compound; symmetry; system; functional; remark; result; experiment
NiCu2GeAs3; P-1; no spin; r2SCAN+rVV10; -; "D_calc 7.15 g/cm^3; cohesive energy (E_coh) 3.83 eV atom⁻¹; DOS at the Fermi level 0.376 per eV per atom"; -
Sr₂Mo₂O₅; Cmcm; -; DFT-r2SCAN; -; "D_calc 6.10 g/cm^3; energy above the convex hull of competing phases 42 meV/atom; cohesive energy (E_coh) 5.72 eV atom⁻¹; DOS at the Fermi level 0.38 per eV per atom"; -
CdFe₂Te₄; I4̄; -; DFT-HSE06; -; "calculated min. direct gap 1.41 eV; calculated Eg^SOC 1.19 eV"; -
Mg₅Fe₃H₂₀; I4̄; -; DFT-PBEsol; -; E_f -0.29 eV atom⁻¹; -
CaCrSb; P-62m; -; DFT-HSE06; -; calculated energy band gap 0.70 eV; -
IrTa₂O₇; Pnna; -; r2SCAN+rVV10; -; net magnetic moment μ 0.00 μB per atom; -
Rh₃SbTe₅; Pmn2₁; -; r2SCAN+rVV10; -; volume 23.5 Å³/atom; -
Ni₅Zn; Pmmn; -; DFT-r2SCAN; -; E_f -0.04 eV atom⁻¹; -
Y2TiAl; P3; -; DFT-r2SCAN; -; "D_calc 4.32 g/cm^3; energy above the convex hull of competing phases 121 meV/atom; cohesive energy (E_coh) 4.27 eV atom⁻¹; DOS at the Fermi level 0.91 per eV per atom"; -
Y₂NiSiO₆; P2₁; -; DFT-HSE06; -; volume 12.2 Å³/atom; -
CmPS₃; R3̄c; -; r2SCAN+rVV10; -; volume 19.6 Å³/atom; -
Sr2MgAlN3; C2/c; -; DFT-r2SCAN; -; calculated min. direct gap 2.47 eV; -
scheelite-type CaMoO4; I41/a; -; DFT-r2SCAN; -; "D_calc 4.27 g/cm^3; energy above the convex hull of competing phases -186 meV/atom; cohesive energy (E_coh) 5.93 eV atom⁻¹"; density 4.28 g/cm³ (scheelite)
SmAgUO₅; R3̄m; -; DFT-r2SCAN; -; E_f -2.82 eV atom⁻¹; -
Ti2MoFe6; P63/mmc; -; DFT-r2SCAN; -; E_f -0.08 eV atom⁻¹; -
orthorhombic TmVO₃; -; -; r2SCAN+U; 4f levels left out; calculated min. direct gap 1.43 eV; -